Simulation summary

transition-state theory on rev-vdW-DF2//r2SCAN+rVV10 (no better than guessing on published processes) predicts that the initial uptake of MoCl5 after the inhibitor 3-hexyne (100 Pa; a full layer wherever it stays) on bare Pt(111) as against amorphous SiO2 with 4.1 × 10¹⁴ OH/cm² (p_precursor = 10 Pa) (remark: this method missed its lab check on sticking probabilities; first steps on ideal surfaces, not a film's selectivity; one patch of a glass that a learned potential made; the limits are for a further step that takes 1 s or no time; the slab has a lower form; this approach missed its lab check on selectivity; uptake on Pt(111) is rough; uptake on SiO2 may be too low) has a lower bound on log10(r_uptake on Pt(111) / r_uptake on SiO2) at 250 °C of -22.5, a lower bound on log10(r_uptake on Pt(111) / r_uptake on SiO2) at 400 °C of -20.4, a lower bound on log10(r_uptake on Pt(111) / r_uptake on SiO2) at 550 °C of -19.1, an upper bound of log_10(r_Pt(111)/r_SiO2), r = uptake rate, at 250 °C of -13.2, an upper bound of log_10(r_Pt(111)/r_SiO2), r = uptake rate, at 400 °C of -10.4 and an upper bound of log_10(r_Pt(111)/r_SiO2), r = uptake rate, at 550 °C of -8.6.